Calculations on a freestanding (100)-oriented antipolar Pbca HfO2 thin film with a thickness of 6 cation layers (-3% biaxially strained bare slab, indexed to a 10.0 × 5.2 × 5.0 Å cell) with HSE06 on r²SCAN+rVV10 geometries (remark: not checked against measurements; it may have no barrier to the lower form; only metastable; the k-mesh can miss a band edge) yield a mean electron affinity χ of the two faces, referenced to the bulk conduction band minimum of 2.90 eV.

Calculations on a free-standing (010) slab of monoclinic (P21/c) Hf0.5Zr0.5O2 with 6 cation layers (ordering: alternating Hf/Zr planes, surface substitution: O → 2 F, substitutions per face per cell: 2, cell area: 27 Å²) with HSE06 on r²SCAN+rVV10 geometries (remark: not checked against measurements; the k-mesh can miss a band edge) yield a mean electron affinity χ of the two faces, referenced to the bulk conduction band minimum of 4.54 eV.

Calculations on a free-standing (-111) film of 3 cation layers cut from monoclinic (P21/c) ZrO2 (with 4 × (O replaced by 2 F) on each face per 44 Å² cell) with HSE06 on r²SCAN+rVV10 geometries (remark: not checked against measurements; the k-mesh can miss a band edge) yield a mean electron affinity χ of the two faces, referenced to the bulk conduction band minimum of 5.35 eV.